DFT results

SrMg3O4 [Pm-3m] by r2SCAN meta-GGA -> total magnetic moment per atom 0.00 μB/atom
MgBeSi2N4 [I-4] by r2SCAN meta-GGA -> total magnetic moment per atom 0.00 μB/atom
inverse perovskite Sc3AlC by r²SCAN+rVV10 -> total magnetic moment per atom 0.00 μB/atom
Y2Ir2Ge [Immm] by r2SCAN meta-GGA -> total magnetic moment per atom 0.00 μB/atom
Sr15Cu8CdO24 [C2] by HSE06 hybrid DFT (remark: the magnetic order is undecided) -> total magnetic moment per atom 0.00 μB/atom
AlAsTe [Pnma] by vdW-DF3-opt2 -> total magnetic moment per atom 0.00 μB/atom
ordered Cd0.5Zn0.5Te [I-42d] by r²SCAN+rVV10 -> total magnetic moment per atom 0.00 μB/atom
TiSb [Fm-3m] by r2SCAN meta-GGA -> total magnetic moment per atom 0.00 μB/atom
Ba2Cu2HfS5 [C2/m] by r²SCAN+rVV10 -> total magnetic moment per atom 0.00 μB/atom
Rb2SrBr4 [Cmce] by r2SCAN meta-GGA -> total magnetic moment per atom 0.00 μB/atom
Zr2TlC MAX phase by r2SCAN meta-GGA -> total magnetic moment per atom 0.00 μB/atom
CdZnSn2As4 [I-4] by r²SCAN+rVV10 -> total magnetic moment per atom 0.00 μB/atom
Y2C2Te [C2/c] by r²SCAN+rVV10 -> total magnetic moment per atom 0.00 μB/atom
Bi24RuSb7S48 [P1] by r²SCAN+rVV10 (remark: the magnetic order is undecided) -> total magnetic moment per atom 0.01 μB/atom
Mn9Co8ZnAl18 [C2/m] by r2SCAN meta-GGA -> total magnetic moment per atom 0.66 μB/atom
Ag2HgSiTe3Se [Cm] by r²SCAN+rVV10 -> total magnetic moment per atom 0.00 μB/atom